* chlorine-passivated silicon (110) surface, reaction GeH2(g) + Cl* → GeH2Cl* (insertion in a surface bond) at a surface Si atom, A = 1.25 nm² per surface cell: transition-state theory on HSE06-D3(BJ)//r2SCAN+rVV10 (remark: not checked against measurements; includes the strain of a crowded layer) log10 of the rate constant of crossing the barrier in s⁻¹ (from the adsorbed state, 800 °C) 8.2, log10 of the rate constant of crossing the barrier in s⁻¹ (from the adsorbed state, 1000 °C) 8.6